DFT results

We ran r2SCAN on an O vacancy holding one H (charge 0; as H on metal; the missing O was bonded to 1 Ga and 3 Zn; nearest metals Zn at 1.5 Å, Zn at 1.9 Å, Zn at 2.3 Å, Ga at 2.5 Å and In at 3.6 Å) in amorphous indium gallium zinc oxide with an atomic ratio of In:Ga:Zn = 1:3:6 (remark: not checked against measurements; a learned potential made the glass; it may ionize in a larger cell; this form is never the stable one in HSE06) and found that its RMS field spread σB of the whole In, Ga and H EPR hyperfine pattern about its center of gravity is 20.9 mT, its standard deviation of the full EPR spectrum due to In, Ga and H hyperfine splittings excluding the largest-contributing nucleus is 5.6 mT and its normalized participation ratio of the spin density (~150-atom cell) is 0.056.

We ran r2SCAN on HSE06 geometries on Ca on Al's site next to Ge on Al's site in wurtzite AlN (P63mc) (charge -1, spin 1/2, about C1 symmetry, nucleus: N with 3 Al at 1.88 to 1.90 Å and 1 Ge at 2.00 Å, 2.0 Å from the atom with the most spin) (remark: this charge is never the stable one) and found that its e²Qq/h (¹⁴N) is 1.48 MHz and its Voronoi spin population of the atom is 0.145 electrons.

When an N atom (bonded to 2 C and Zr, and to Zr of the surface; one of 2 alike) of intact adsorbed ZrCp(NMe2)3 on OH-terminated m-ZrO2(-111) (4.5 bridging OH nm⁻²) (at a coverage of 0.75/nm²) is calculated with r2SCAN ΔSCF on r2SCAN+rVV10 geometries (remark: not checked against measurements; partly dissociated, with a bond stretched by over 18%; a bond of the surface opens), the N 1s core-level binding-energy shift relative to N bonded to 2 C and Zr in gaseous ZrCp(NMe2)3, averaged over 3 such atoms is -0.31 eV, the initial-state part of the N 1s shift (relative to N bonded to 2 C and Zr in gaseous ZrCp(NMe2)3, a mean over 3 such atoms) is 0.79 eV and the final-state (screening) part of the N 1s shift (relative to N bonded to 2 C and Zr in gaseous ZrCp(NMe2)3, a mean over 3 such atoms) is -1.10 eV.

When substitutional F at the O site in a-InGaZnO with In:Ga:Zn = 1:3:2 (on a host O site, original nearest neighbours Ga (1.82 Å), Ga (1.88 Å) and Zn (1.94 Å)) is calculated with HSE06 (remark: a learned potential made the glass; not checked against measurements; one site in one model), the Fermi level, counted upwards from the conduction band minimum, at which the ion takes two electrons and parts into a neutral O vacancy and a distant ion (charge +1) is 0.14 eV.

When an O atom (bonded to N, and to Hf of the surface) of intact adsorbed Co(CO)3(NO) on hydroxylated monoclinic HfO2(-111), with 2.3 terminal OH and 2.3 bridging OH per nm² (coverage 0.76 per nm²) is calculated with HSE06 ΔSCF on r2SCAN+rVV10 geometries (remark: not checked against measurements; a bond of the surface opens), the O 1s core-level shift (CLS) from the line of O bound to N in gas-phase Co(CO)3(NO) is -2.34 eV.

We ran PBE0-D3(BJ)//ωB97X-D3(BJ) on the gas-phase ligand exchange GaH(C2H5)2 + SiH4 → GaH2(C2H5) + SiH3CH2CH3 (remark: not checked against measurements) and found that its ΔH of reaction at 298 K is -12.8 kJ mol⁻¹.

When the gas-phase oxidative addition Rh(hfac)(CO)2 + Si2H6 → Rh(SiH3)2(hfac)(CO)2, hfac = 1,1,1,5,5,5-hexafluoropentane-2,4-dionate (hfac: hexafluoroacetylacetonate) is calculated with r2SCAN-D4//ωB97X-D3(BJ) (remark: the same calculation in ωB97M-V missed its lab check on transition metals' reaction enthalpies), the ΔH of reaction at 298 K is -49.4 kJ mol⁻¹.

We ran r2SCAN+rVV10 on a gain peak (mostly the O-H stretch of OH bonded to Ru and Si) in the infrared difference spectrum (after less before, reacting groups only, field normal to the surface, 20 cm-1 line width) of the step O-Ru(C5H5)* + H2O → O-Ru(OH)* + CpH (earlier: RuCp2 binds at O-H and loses Cp as CpH) on SiO2(101) (α-cristobalite, 4.9 single silanols/nm²) (in-plane cell area of 1.6 nm²) (remark: such values missed their lab check in r2SCAN+rVV10; the product may have lower forms) and found that its harmonic normal-mode frequency is 3691 1/cm.

When a Ge atom occupying a La lattice site paired with a Ge atom occupying a La lattice site in hexagonal lanthana (P-3m1) (charge +1, spin 1/2, about C1 symmetry, nucleus: O with 1 Ge at 1.79 Å and 2 La at 2.44 to 2.45 Å, 2.74 Å from the atom with the most spin) is calculated with DD-PBE0 on HSE06 geometries (remark: this charge is never the stable one), the Fermi contact hyperfine coupling a_iso of ¹⁷O is -42.8 MHz, the ¹⁷O dipolar hyperfine coupling T (A∥ = a_iso + 2T) is -6.75 MHz, the e²qQ/h for ¹⁷O is -4.41 MHz and the Voronoi spin population of the atom is 0.055 electrons.

When the Ru/o-ZrO2/Ru stack in short circuit ((111)-oriented Pca2_1 film, (0001)-oriented metal) (6 cation planes thick, hcp Ru strained to fit the film, abrupt single-domain model, polarization counted from cubic fluorite, with 1/2 O added for each outermost cation at its top interface, polarized toward the top interface) is calculated with PBEsol with a finer k-mesh on r2SCAN+rVV10 geometries (remark: not checked against measurements; includes any change in the interface's reconstruction), the O insertion energy at the stoichiometric interface (μO from O2 at 0 K, no correction applied) is -3.06 eV per O added.

When Li migration by the vacancy mechanism in IrO2 (P42/mnm) (on Ir's site, paired with a vacancy of Ir) is calculated with r2SCAN (remark: a structure wasn't relaxed in its final electronic state), the Bader atomic charge of lithium in the transition-state configuration is 0.90 e, the Li magnetic moment at the saddle point is 0 μ_B, the saddle-point relaxation volume is 0.2 Å³ and the shortest Li–O separation in the transition-state geometry is 1.86 Å.

When H on O's site in a stack of amorphous Ta2O5 between TiN(001) electrodes with 5.2 more O per nm² (2.3 Å from the electrode's outer plane at interface 1, at a site bonded to 1 Ta + 1 Ti, 8.6×10¹³ per cm²) is calculated with HSE06 (remark: one site in one model; the defect moves or rebonds away from this site), the electrons donated by the defect to the electrode (Bader) is 1.20 and the hydrogen Bader charge is 0.59 e.